Q: What does hybrid DFT (HSE06) give for AuInP2 (No. 20)?
A: The computed bandgap energy is 2.25 eV.